Calculations on hafnium triselenide (HfSe₃) (P2₁/m) (under +0.75% shear between [100] and [010]) with rVV10 yield an energy relative to the unstrained cell of 0.114 meV/atom and a shear stress of 0.196 GPa.

Calculations on 2H delafossite YCuO₂ (under +2.4% shear between [112̄0] and [11̄00]) with AM05 yield an energy relative to the unstrained cell of 1.627 meV/atom and a shear stress of 1.413 GPa.

Calculations on CaF2 (Fm-3m) (-2.25% uniaxial strain along [111]) with DFT (LDA) yield an energy relative to the unstrained cell of 2.213 meV/atom and a uniaxial stress, positive in tension of -2.433 GPa.

Calculations on SrCaBi₄O₈ (Cm) (+2.4% equibiaxial strain in (100), other strain components zero) with PET-OMAD-S+D3(BJ) (machine-learned potential) yield an energy relative to the unstrained cell of 6.587 meV/atom and a mean in-plane stress, positive in tension of 2.530 GPa.

With DFT-PBEsol, we obtain for TiSiC₂ (P6₃mc) (-4.5% equibiaxial strain in (101̄0), other strain components zero) an energy relative to the unstrained cell of 67.35 meV/atom and a mean in-plane stress, positive in tension of -22.25 GPa.

With DFT-PBEsol, we obtain for tetragonal STO (I4/mcm) (under +1.2% shear between [110] and [001]) an energy relative to the unstrained cell of 0.466 meV/atom and a shear stress of 1.132 GPa.

Calculations on WC-type molybdenum phosphide (ε_biax = +3% in the (112̄0) plane) with PET-OMat-S (machine-learned potential) yield an energy relative to the unstrained cell of 37.28 meV/atom and a mean in-plane stress, positive in tension of 13.20 GPa.

With MACE-MPA-0 (machine-learned potential), we obtain for CuAgIn₂Se₂Te₂ (P1) (under +2.25% shear between [010] and [100]) an energy relative to the unstrained cell of 1.028 meV/atom and a shear stress of 0.487 GPa.

Calculations on AlGaTe₃ (Cc) (ε_biax = -2% in the (100) plane) with DFT-r2SCAN yield an energy relative to the unstrained cell of 5.439 meV/atom and a mean in-plane stress, positive in tension of -1.424 GPa.

Calculations on NiCuTe (F4̄3m) (ε_biax = -2% in the (001) plane) with PET-OMat-S (machine-learned potential) yield an energy relative to the unstrained cell of 2.686 meV/atom and a mean in-plane stress, positive in tension of -1.239 GPa.

Calculations on MgHg5Se4Te2 (P3m1) (-2% biaxial strain in the (0001) plane) with DFT (LDA) yield an energy relative to the unstrained cell of 6.358 meV/atom and a mean in-plane stress, positive in tension of -1.691 GPa.

Calculations on ScGaN₂ (P3m1) (-3% uniaxial deformation along [11̄00]) with DFT-r2SCAN yield an energy relative to the unstrained cell of 6.731 meV/atom and a uniaxial stress, positive in tension of -5.494 GPa.

Calculations on MgZrZn (P4/nmm) (ε_biax = +2.4% in the (001) plane) with DFT-HSE06 (remark: doubtful) yield an energy relative to the unstrained cell of 4.472 meV/atom.

With PET-MAD-S 1.6 (machine-learned potential), we obtain for BaCF (C2/m) (ε_biax = +2.4% in the (001) plane) an energy relative to the unstrained cell of 6.002 meV/atom and a mean in-plane stress, positive in tension of 1.760 GPa.

With DFT (LDA), we obtain for In₂Ga₂As₃Sb (P3m1) (+1% equibiaxial strain in (0001), other strain components zero) an energy relative to the unstrained cell of 2.255 meV/atom and a mean in-plane stress, positive in tension of 1.336 GPa.

With DFT-r2SCAN, we obtain for MnAl₅ (P6̄2m) (+1.5% equibiaxial strain in (0001), other strain components zero) an energy relative to the unstrained cell of 6.282 meV/atom and a mean in-plane stress, positive in tension of 4.556 GPa.

With rigid-ion Morse (force field), we obtain for strontium stannate (SrSnO₃) (Imma) (under +0.75% shear between [010] and [100]) an energy relative to the unstrained cell of 0.191 meV/atom and a shear stress of 0.629 GPa.

With DFT-PBEsol, we obtain for Mg₂ZnO₃ (Immm) (under +3.6% shear between [010] and [100]) an energy relative to the unstrained cell of 4.747 meV/atom and a shear stress of 4.449 GPa.

With DFT-r2SCAN, we obtain for LaBN₂ (R3̄m) (ε_biax = -2.25% in the (101̄0) plane) an energy relative to the unstrained cell of 11.20 meV/atom and a mean in-plane stress, positive in tension of -4.590 GPa.

Calculations on alpha-tellurium dioxide (-3% equibiaxial strain in (110), other strain components zero) with DFT-r2SCAN yield an energy relative to the unstrained cell of 12.00 meV/atom and a mean in-plane stress, positive in tension of -4.799 GPa.

With PET-MAD-S 1.6 (machine-learned potential), we obtain for Ag5Sn (C2) (-3% biaxial strain in the (100) plane) an energy relative to the unstrained cell of 11.83 meV/atom and a mean in-plane stress, positive in tension of -3.585 GPa.

Calculations on InGa₅As₆ (P31m) (+1.5% uniaxial deformation along [112̄0]) with MACE-MPA-0 (machine-learned potential) yield an energy relative to the unstrained cell of 1.298 meV/atom and a uniaxial stress, positive in tension of 1.129 GPa.

Calculations on beta-gallium(II) sulfide (P6₃/mmc) (under +1.2% shear between [11̄00] and [0001]) with PET-MAD-S 1.6+D3(BJ) (machine-learned potential) yield an energy relative to the unstrained cell of 0.078 meV/atom and a shear stress of 0.095 GPa.

Calculations on boron phosphide (BP) (P6̄m2) (-2% uniaxial deformation along [11̄00]) with r2SCAN+rVV10 yield an energy relative to the unstrained cell of 8.075 meV/atom and a uniaxial stress, positive in tension of -7.907 GPa.